DFT results

Q: What does hybrid DFT (HSE06) give for K2Mn(SO4)2·2H2O (P-1)?
A: The computed bandgap is 5.90 eV.

Task: estimate the hybrid DFT (HSE06) result for K3Fe2O4 (Fdd2).
Answer: computed bandgap 2.35 eV

Task: estimate the hybrid DFT (HSE06) result for TlFeS2 (thallium iron sulfide) (C2/m).
Answer: computed bandgap 2.30 eV

Q: What does hybrid DFT (HSE06) give for Tl2CuF8 (thallium copper fluoride) (C2/m)?
A: The computed bandgap is 2.23 eV.

Q: What does GW (G₀W₀@r2SCAN) give for BaTi4O9 (barium titanium oxide) (Pmmn)?
A: The computed bandgap is 4.67 eV.
Experimentally, BaTi4O9 (Pmmn) has a band gap of 3.7 eV.

Q: What does hybrid DFT (HSE06) give for Ba3 Mn1 O9 Sb2 (C2/c)?
A: The computed bandgap is 3.06 eV.

Task: estimate the hybrid DFT (HSE06) result for ZnBeS2 (zinc beryllium sulfide) (I-42d).
Answer: computed bandgap 4.15 eV

Task: estimate the hybrid DFT (HSE06) result for CrRuSb6 (C2/m).
Answer: computed bandgap 0.00 eV

Q: What does GW (G₀W₀@r2SCAN) give for NaBa4Bi3O12 (sodium barium bismuth oxide) (Im-3m)?
A: The computed bandgap is 2.35 eV.

Task: estimate the hybrid DFT (HSE06) result for Li3LaTe3 (R-3).
Answer: computed bandgap 2.57 eV

Q: What does DFT (r2SCAN) give for MgNb5Ru6 (Immm)?
A: The computed bandgap is 0.00 eV.

Task: estimate the hybrid DFT (HSE06) result for As1 O2 Pu2 (P-3m1).
Answer: computed bandgap 0.00 eV

Task: estimate the hybrid DFT (HSE06) result for K5 Na1 O2 Se1 (P4/mmm).
Answer: computed bandgap 1.98 eV

Task: estimate the hybrid DFT (HSE06) result for AsTeSe3 (P21/m).
Answer: computed bandgap 0.00 eV

Task: estimate the DFT (r2SCAN) result for TiIrO4 (titanium iridium oxide) (Cmmm).
Answer: computed bandgap 0.00 eV

Task: estimate the DFT (r2SCAN) result for the Sc-Pt-Ga compound Sc6Pt2Ga (Immm).
Answer: computed bandgap 0.00 eV